Calculated properties

Within BEEF-vdW, Mg2N9Zr6 (C2/m) (compare: mixture) is found to have a formation energy calculated with the BEEF-vdW functional of -1.423 eV per atom, a σ(ΔEf) over the BEEF-vdW ensemble of 0.246 eV per atom, a spread in the energy relative to the mixture of competing phases of 9 meV atom⁻¹ and a share of ensemble functionals that energetically favor it over the mixture of competing phases of 1 %.